r2SCAN+rVV10 run on NaSn2Sb2 in R-3m finished: absorption cross section per particle volume (C_abs/V) for a small sphere immersed in water, 400 to 700 nm = 7.5 μm²/μm³, absorption cross section per particle volume (C_abs/V) for a small sphere immersed in water, 700 to 1350 nm = 4.1 μm²/μm³
DFT (r2SCAN) run on EuFe4P12 in Im-3 finished: absorption cross section per particle volume (C_abs/V) for a small sphere immersed in water, 400 to 700 nm = 4.0 μm²/μm³, absorption cross section per particle volume (C_abs/V) for a small sphere immersed in water, 700 to 1350 nm = 2.0 μm²/μm³
r2SCAN+rVV10 run on Sr2InBiN in P4/mmm finished: absorption cross section per particle volume (C_abs/V) for a small sphere immersed in water, 400 to 700 nm = 18 μm²/μm³, absorption cross section per particle volume (C_abs/V) for a small sphere immersed in water, 700 to 1350 nm = 5.3 μm²/μm³
DFT (r2SCAN) run on MgWPd6 in P4/mmm finished: absorption cross section per particle volume (C_abs/V) for a small sphere immersed in water, 400 to 700 nm = 9.0 μm²/μm³, absorption cross section per particle volume (C_abs/V) for a small sphere immersed in water, 700 to 1350 nm = 2.7 μm²/μm³
DFT (r2SCAN) run on Sr2Zn3In5 in P-4m2 finished: absorption cross section per particle volume (C_abs/V) for a small sphere immersed in water, 400 to 700 nm = 12 μm²/μm³, absorption cross section per particle volume (C_abs/V) for a small sphere immersed in water, 700 to 1350 nm = 5.1 μm²/μm³
DFT (r2SCAN) run on InSn5 in P-1 finished: absorption cross section per particle volume (C_abs/V) for a small sphere immersed in water, 400 to 700 nm = 4.3 μm²/μm³, absorption cross section per particle volume (C_abs/V) for a small sphere immersed in water, 700 to 1350 nm = 2.0 μm²/μm³
DFT (r2SCAN) run on ScZr3P4 in P2/c finished: absorption cross section per particle volume (C_abs/V) for a small sphere immersed in water, 400 to 700 nm = 17 μm²/μm³, absorption cross section per particle volume (C_abs/V) for a small sphere immersed in water, 700 to 1350 nm = 12 μm²/μm³
DFT (r2SCAN) run on Y2Cu12Al5 in R-3m finished: absorption cross section per particle volume (C_abs/V) for a small sphere immersed in water, 400 to 700 nm = 24 μm²/μm³, absorption cross section per particle volume (C_abs/V) for a small sphere immersed in water, 700 to 1350 nm = 3.3 μm²/μm³
DFT (r2SCAN) run on La3RuIn in P6_3/mmc finished: absorption cross section per particle volume (C_abs/V) for a small sphere immersed in water, 400 to 700 nm = 16 μm²/μm³, absorption cross section per particle volume (C_abs/V) for a small sphere immersed in water, 700 to 1350 nm = 4.4 μm²/μm³
DFT (r2SCAN) run on ScTaFe2 in P4/mmm finished: absorption cross section per particle volume (C_abs/V) for a small sphere immersed in water, 400 to 700 nm = 8.9 μm²/μm³, absorption cross section per particle volume (C_abs/V) for a small sphere immersed in water, 700 to 1350 nm = 4.4 μm²/μm³
DFT (r2SCAN) run on MgCuIn4 in I4/mcm finished: absorption cross section per particle volume (C_abs/V) for a small sphere immersed in water, 400 to 700 nm = 6.2 μm²/μm³, absorption cross section per particle volume (C_abs/V) for a small sphere immersed in water, 700 to 1350 nm = 1.8 μm²/μm³
DFT (r2SCAN) run on Ti6FeSb2 in P-62m finished: absorption cross section per particle volume (C_abs/V) for a small sphere immersed in water, 400 to 700 nm = 13 μm²/μm³, absorption cross section per particle volume (C_abs/V) for a small sphere immersed in water, 700 to 1350 nm = 4.7 μm²/μm³
DFT (r2SCAN) run on Ca3Pd4 in R-3 finished: absorption cross section per particle volume (C_abs/V) for a small sphere immersed in water, 400 to 700 nm = 28 μm²/μm³, absorption cross section per particle volume (C_abs/V) for a small sphere immersed in water, 700 to 1350 nm = 7.4 μm²/μm³
DFT (r2SCAN) run on MgCrSe2 in P4/mmm finished: absorption cross section per particle volume (C_abs/V) for a small sphere immersed in water, 400 to 700 nm = 3.9 μm²/μm³, absorption cross section per particle volume (C_abs/V) for a small sphere immersed in water, 700 to 1350 nm = 26 μm²/μm³
DFT (r2SCAN) run on Mg3SnN in Pm-3m finished: absorption cross section per particle volume (C_abs/V) for a small sphere immersed in water, 400 to 700 nm = 18 μm²/μm³, absorption cross section per particle volume (C_abs/V) for a small sphere immersed in water, 700 to 1350 nm = 15 μm²/μm³
DFT (r2SCAN) run on Pt5AlP in P4/mmm finished: absorption cross section per particle volume (C_abs/V) for a small sphere immersed in water, 400 to 700 nm = 10 μm²/μm³, absorption cross section per particle volume (C_abs/V) for a small sphere immersed in water, 700 to 1350 nm = 2.2 μm²/μm³
DFT (r2SCAN) run on Sc4Pt2ZnGa in R-3m finished: absorption cross section per particle volume (C_abs/V) for a small sphere immersed in water, 400 to 700 nm = 19 μm²/μm³, absorption cross section per particle volume (C_abs/V) for a small sphere immersed in water, 700 to 1350 nm = 10 μm²/μm³
DFT (r2SCAN) run on NbNiPd in Cmcm finished: absorption cross section per particle volume (C_abs/V) for a small sphere immersed in water, 400 to 700 nm = 9.4 μm²/μm³, absorption cross section per particle volume (C_abs/V) for a small sphere immersed in water, 700 to 1350 nm = 4.3 μm²/μm³
DFT (r2SCAN) run on BaPtIn2Sn in I4mm finished: absorption cross section per particle volume (C_abs/V) for a small sphere immersed in water, 400 to 700 nm = 19 μm²/μm³, absorption cross section per particle volume (C_abs/V) for a small sphere immersed in water, 700 to 1350 nm = 6.6 μm²/μm³
DFT (r2SCAN) run on NbRhZn in P-62m finished: absorption cross section per particle volume (C_abs/V) for a small sphere immersed in water, 400 to 700 nm = 11 μm²/μm³, absorption cross section per particle volume (C_abs/V) for a small sphere immersed in water, 700 to 1350 nm = 4.1 μm²/μm³
DFT (r2SCAN) run on La2Ni4GaSi in P-3m1 finished: absorption cross section per particle volume (C_abs/V) for a small sphere immersed in water, 400 to 700 nm = 20 μm²/μm³, absorption cross section per particle volume (C_abs/V) for a small sphere immersed in water, 700 to 1350 nm = 6.4 μm²/μm³
DFT (r2SCAN) run on ordered LaIr2Ga1.5Al0.5 in P-4m2 finished: absorption cross section per particle volume (C_abs/V) for a small sphere immersed in water, 400 to 700 nm = 13 μm²/μm³, absorption cross section per particle volume (C_abs/V) for a small sphere immersed in water, 700 to 1350 nm = 5.2 μm²/μm³
DFT (r2SCAN) run on Ca4Au5Si2 in P2/m finished: absorption cross section per particle volume (C_abs/V) for a small sphere immersed in water, 400 to 700 nm = 22 μm²/μm³, absorption cross section per particle volume (C_abs/V) for a small sphere immersed in water, 700 to 1350 nm = 10 μm²/μm³
r2SCAN+rVV10 run on CdBiSb in C2/m finished: absorption cross section per particle volume (C_abs/V) for a small sphere immersed in water, 400 to 700 nm = 10 μm²/μm³, absorption cross section per particle volume (C_abs/V) for a small sphere immersed in water, 700 to 1350 nm = 1.7 μm²/μm³
DFT (r2SCAN) run on Fe2RhSi in P4mm finished: absorption cross section per particle volume (C_abs/V) for a small sphere immersed in water, 400 to 700 nm = 14 μm²/μm³, absorption cross section per particle volume (C_abs/V) for a small sphere immersed in water, 700 to 1350 nm = 3.9 μm²/μm³
DFT (r2SCAN) run on Sc3RuCu2 in Cmmm finished: absorption cross section per particle volume (C_abs/V) for a small sphere immersed in water, 400 to 700 nm = 20 μm²/μm³, absorption cross section per particle volume (C_abs/V) for a small sphere immersed in water, 700 to 1350 nm = 8.8 μm²/μm³
DFT (r2SCAN) run on Mg3Zn8Sn in P3m1 finished: absorption cross section per particle volume (C_abs/V) for a small sphere immersed in water, 400 to 700 nm = 5.1 μm²/μm³, absorption cross section per particle volume (C_abs/V) for a small sphere immersed in water, 700 to 1350 nm = 1.6 μm²/μm³
r2SCAN+rVV10 run on PdSnTe3 in P21/m finished: absorption cross section per particle volume (C_abs/V) for a small sphere immersed in water, 400 to 700 nm = 19 μm²/μm³, absorption cross section per particle volume (C_abs/V) for a small sphere immersed in water, 700 to 1350 nm = 4.8 μm²/μm³
DFT (r2SCAN) run on SrLaCu3 in Cmcm finished: absorption cross section per particle volume (C_abs/V) for a small sphere immersed in water, 400 to 700 nm = 30 μm²/μm³, absorption cross section per particle volume (C_abs/V) for a small sphere immersed in water, 700 to 1350 nm = 4.8 μm²/μm³
DFT (r2SCAN) run on ordered SrPd2As0.5P1.5 in P-4m2 finished: absorption cross section per particle volume (C_abs/V) for a small sphere immersed in water, 400 to 700 nm = 35 μm²/μm³, absorption cross section per particle volume (C_abs/V) for a small sphere immersed in water, 700 to 1350 nm = 5.2 μm²/μm³
DFT (r2SCAN) run on Sc2Pd8As in P4/mmm finished: absorption cross section per particle volume (C_abs/V) for a small sphere immersed in water, 400 to 700 nm = 12 μm²/μm³, absorption cross section per particle volume (C_abs/V) for a small sphere immersed in water, 700 to 1350 nm = 3.2 μm²/μm³
DFT (r2SCAN) run on WRh2Pd4 in C2/m finished: absorption cross section per particle volume (C_abs/V) for a small sphere immersed in water, 400 to 700 nm = 8.1 μm²/μm³, absorption cross section per particle volume (C_abs/V) for a small sphere immersed in water, 700 to 1350 nm = 2.7 μm²/μm³